Relaxed structures from a DFT study of the reaction SiH2Cl2* → SiH2Cl* + Cl* on Si-terminated PtSi(011) (axes b < a < c) precovered with 4.4 PF3 per nm²

They can include metastable forms and reference structures, such as a clean host or a free molecule. Learned potentials proposed many of the starting structures, and made any amorphous part.

A slab (F21P7Pt48Si48), relaxed in rev-vdW-DF2 with the first 48 atoms held:
124
Lattice="13.2958 0 0 -5.9615 11.8844 0 0 0 25" pbc="T T F"
Si 6.135 1.099 6
Si 12.101 1.52 6
Si 1.321 4.07 6
Si 7.286 4.491 6
Si -3.494 7.041 6
Si 2.472 7.462 6
Si 4.988 10.012 6
Si -2.342 10.433 6
Pt 3.877 0.831 6.859
Pt 8.06 2.352 6.859
Pt -0.938 3.802 6.859
Pt 3.245 5.323 6.859
Pt 7.544 6.773 6.859
Pt -1.569 8.294 6.859
Pt 2.729 9.744 6.859
Pt 6.912 11.265 6.859
Pt 10.164 0.376 7.21
Pt 1.167 1.826 7.21
Pt 5.35 3.347 7.21
Pt 9.648 4.797 7.21
Pt 0.535 6.318 7.21
Pt 4.834 7.768 7.21
Pt -4.279 9.289 7.21
Pt 0.019 10.739 7.21
Si 7.906 0.108 8.069
Si 10.422 2.658 8.069
Si 3.091 3.079 8.069
Si 5.607 5.629 8.069
Si -1.723 6.051 8.069
Si 0.793 8.601 8.069
Si 6.758 9.022 8.069
Si -4.021 11.572 8.069
Si 4.608 0.151 9.099
Si 7.124 2.701 9.099
Si -0.206 3.122 9.099
Si 2.31 5.672 9.099
Si 8.275 6.093 9.099
Si -2.505 8.643 9.099
Si 3.461 9.065 9.099
Si 5.977 11.615 9.099
Pt 0.567 0.984 9.958
Pt 4.866 2.433 9.958
Pt 9.049 3.955 9.958
Pt 0.051 5.405 9.958
Pt 4.234 6.926 9.958
Pt 8.533 8.376 9.958
Pt -0.58 9.897 9.958
Pt 3.719 11.347 9.958
Pt 6.959 0.497 10.248
Pt 2.153 3.454 10.273
Pt 6.323 4.922 10.27
Pt -2.658 6.398 10.273
Pt 1.526 7.899 10.258
Pt 5.803 9.424 10.265
Pt -3.308 10.873 10.277
Pt 11.23 2.005 10.373
Si 6.558 7.24 10.983
Si 1.721 10.207 11.036
Si 2.868 1.287 11.094
Si 8.975 1.638 11.112
Si -1.82 4.277 11.231
Si -0.72 7.606 11.235
Si 4.098 4.594 11.271
Si 7.734 10.621 11.26
Si 0.685 4.497 12.228
Si 9.254 7.538 12.218
Si 5.527 1.609 12.26
Si 8.03 4.037 12.252
Si 3.235 7.036 12.265
Si -1.643 10.024 12.338
Si 4.407 10.507 12.251
Si -0.496 1.326 12.357
Pt 10.017 5.291 12.909
Pt 5.253 8.278 12.851
Pt 0.347 11.265 12.86
Pt 1.588 2.434 12.96
Pt 7.321 6.235 12.98
Pt 0.919 6.781 12.972
Pt 2.477 9.231 13.044
Pt -3.985 9.79 13.021
Pt 10.536 0.901 13.079
Pt 5.697 3.873 13.092
Pt 3.554 0.361 13.17
Pt 7.845 1.804 13.182
Pt 6.67 10.803 13.542
Pt 3.125 4.933 13.623
Pt -1.69 7.8 13.559
Si -1.057 5.117 13.799
Si 10.154 3.124 14
Si 7.426 8.426 14.1
Si 1.333 0.321 14.247
Si 3.924 2.561 14.237
Si 5.254 6.193 14.207
Si 0.392 9.135 14.217
Si 2.475 11.462 14.154
Pt -0.806 2.79 14.582
P 2.492 5.568 15.7
P -2.323 7.917 15.729
P 5.886 10.826 15.697
P 9.166 3.247 16.102
F 2.718 7.077 16.061
P 1.163 10.607 16.137
F 1.014 5.454 16.227
F -3.531 7.041 16.207
P 6.431 7.2 16.202
F 4.947 9.645 16.154
F 10.959 0.099 16.268
F 7.621 3.295 16.273
F -2.762 9.29 16.339
F 7.288 5.899 16.514
P -0.201 2.68 16.727
F -1.275 7.478 16.814
F 6.956 10.775 16.837
F 7.334 0.143 16.886
F 3.228 4.913 16.921
F 9.618 4.442 16.991
F 2.118 9.728 17.047
F -0.205 10.363 16.957
F 9.505 2.062 17.051
F 1.331 2.782 17.118
F 7.249 8.141 17.229
F 5.249 6.997 17.266
F -0.74 3.869 17.622
F -0.584 1.519 17.731
